Computed values

| crystal | symmetry | system | functional | remark | result |
|---|---|---|---|---|---|
| gaseous isobutene | - | C atom (bonded to 3 C), gas phase, single molecule | CCSD(T) with a fixed core hole on r²SCAN+rVV10 geometries | - | C 1s core-level shift with respect to C bound to 4 H atoms in gaseous CH4 -0.17 eV |
| amorphous indium gallium zinc oxide with an atomic ratio of In:Ga:Zn = 1:3:6 | - | Ga atom (bonded to 4 O at 1.82 to 1.86 Å) (the lower in coupling of 2 such), defect-free, melt-quenched sample 7 | LAK on r²SCAN geometries | such values missed their lab check; a learned potential made the glass | C_Q(⁷¹Ga) 10.8 MHz |
| Si–N scission of a water-solvated silicon nitride cluster (Si(NH2)2(OH)-NHSiH3) by H3PO4 in combination with the H3O⁺ cation | - | associative mechanism, 3 additional explicit waters, preformed etchant complex at 1 mol/L | r²SCAN-D4/SMD//B3LYP-D4 | this method missed its lab check; no saddle was found, so a constrained structure stands in for it | Gibbs free energy of the fourth transition state (Si-N bond cleavage) relative to the separated reactants at 25 °C -41.2 kJ mol⁻¹ |
| bare Ru(10-10) substrate | - | ordered monolayer of the thiol C4H10S (R-SH → RS* + ½ H2, R = butyl), 2-molecule cell, 3.49 molecules/nm² | r²SCAN+rVV10 on rev-vdW-DF2 geometries | this kind of calculation missed its lab check; such changes were mostly too negative | work function change upon coating -1.33 eV |
| Hf[N(CH3)2]4 on pristine Re(0001) | - | undissociated, 0.95 molecules/nm² | rev-vdW-DF2 | the same calculation in r2SCAN+rVV10 missed its lab check | adsorption energy (negative if bound) -3.33 eV |
| wurtzite OZn | P63mc, hexagonal | O(i), spin-polarized, total moment 1 μB at charge state +1 and 0 μB at charge state 0 | r²SCAN | one charge would lose its carrier to a band; such values missed their lab check | effective phonon energy at charge +1, +1/0 configuration coordinate 18 meV; Franck–Condon relaxation energy in charge state 0 after a vertical transition from charge state +1 0.79 eV; mean number of phonons emitted (Huang–Rhys factor) on relaxing in charge state 0 from the charge +1 geometry 22; effective phonon energy at charge 0, +1/0 configuration coordinate 31 meV; luminescence band width at 0 K for capture of an electron by the defect with charge +1 0.48 eV |
| diamond cubic Si | Fd-3m | Au on Si's site next to interstitial vanadium (V, which isn't a vacancy), net spin 2 μB at charge +2 and 1 μB at charge +1 | HSE06 | may be a broken-symmetry spin state; such energies were too low in their lab check | vertical emission energy for radiative capture of an electron by the defect in charge state +2 0.96 eV; vertical optical ionization energy, hole to the valence band, initial charge state +2 0.18 eV |
| Zn2SnO4 (P4122) with Al on 6.25% of the Zn sites (1.5×10²¹ cm⁻³) | - | periodic array of neutral dopants, site beside 6 O, at the undoped r2SCAN lattice, a competing form, moved to the site beside 4 O, site symmetry 2 | r²SCAN | not checked against measurements | ΔE relative to the preferred form with site symmetry 2 0.45 eV; mean Al nearest-neighbour bond length 1.814 Å; shortest nearest-neighbour bond length at the aluminum atom 1.801 Å; maximum nearest-neighbor (NN) distance d_max of Al 1.827 Å; off-centre displacement of aluminum 0.02 Å |
| bare (0001) face of alpha-phase Al2O3 | - | etch step SF6(g) → 3 F (each on 1 Al) + SF3 (near the surface, with no covalent bond to it), where the SF3 is held as a cation (SF6 breaking its S-F bond), periodic surface cell, 1.37 nm² in area | r²SCAN+rVV10 | not checked against measurements | E_ads before reaction (negative = bound) -0.46 eV; reaction energy referenced to the separated reactants -2.62 eV |
| NbB2 | P6/mmm | In on Nb's site | r²SCAN | not checked against measurements; the ideal crystal is unstable in this method | In impurity formation energy, referenced to bulk In and bulk Nb 5.42 eV |
| amorphous indium gallium zinc oxide with an atomic ratio of In:Ga:Zn = 1:3:2 | - | Zn atom (bonded to 4 O; 3.15 Å from the defect) at an O vacancy (charge +2; the missing O was bonded to 1 In and 2 Ga; nearest metals In at 2.2 Å, Ga at 2.4 Å, Ga at 2.8 Å, Ga at 2.9 Å and Zn at 3.0 Å) | r²SCAN | such values missed their lab check; a learned potential made the glass | ⁶⁷Zn quadrupolar coupling constant C_Q 14.5 MHz; asymmetry ηQ of the quadrupole coupling tensor 0.52 |
| amorphous Ga2O3 | - | Ga atom (bonded to 6 O; 3.21 Å from the defect) at an O vacancy (charge 0; the missing O was bonded to 3 Ga; nearest metals Ga at 1.7 Å, Ga at 1.7 Å, Ga at 2.1 Å, Ga at 3.1 Å and Ga at 3.2 Å) | LAK on r²SCAN geometries | such values missed their lab check; a learned potential made the glass | C_Q(⁷¹Ga) 16.5 MHz |
| amorphous SiO2 with 4.1 OH per nm² | - | Si atom (in C3H9OSi; bonded to H, O and C, and to O of the surface) of the adsorbed product of the step O-H* + SiHMe(OEt)2 → O-SiHMe(OEt)* + EtOH, coverage 0.69 per nm² | HSE06 ΔSCF on r²SCAN+rVV10 geometries | not checked against measurements; one small patch, and a learned potential made the glass; the surface is metastable, as it has a lower form; the product may have lower forms | core-level Si 2p3/2 binding-energy shift (relative to Si bonded to H, 2 O and C in gaseous SiHMe(OEt)2) 0.54 eV |
| single bismuth adatom at the B-type step edge, with its triangular microfacet, on hafnium (0001) | - | - | PBEsol | the same calculation in r2SCAN+rVV10 missed its lab check on barriers | hop barrier on the terrace at the top of the step 0.111 eV; energy barrier for hops parallel to the step, at its lower edge 0.275 eV; barrier for adatom descent by rolling over the step edge, from the upper-edge site 0.695 eV; ESB for a descending hop (descent transition state relative to terrace transition state) 0.663 eV; energy barrier for an adatom at the upper step edge to descend by exchange with a step-edge atom 0.186 eV; Ehrlich–Schwoebel barrier for exchange (step-descent saddle energy minus terrace saddle energy) 0.154 eV |
| the reaction SiI3CH3* → SiI2CH3* + I* on Si/Ti-terminated C54-TiSi2(131) (axes a < b < c) | - | - | r²SCAN+rVV10//rev-vdW-DF2 | not checked against measurements; an adsorbate has partly split | reaction energy relative to isolated adsorbed species, without coadsorbate interactions -1.27 eV |
| Na2Si2O5 in the amorphous state | - | reaction Na-O + HF → Na-F + H-O of one molecule with one Na-O bond, at a representative 2.23 Å Na–O bond, with the attacked Na coordinated by 5 O, and the leaving O by 1 Si and 3 Na at 97°, 97° and 134° to that bond | r²SCAN+rVV10 | a learned potential made the glass; other bonds change too; the molecule falls apart with no barrier; the attacked bond doesn't fully break | zero-point energy correction to the reaction energy (relative to the free gas and the empty glass) 0.06 eV |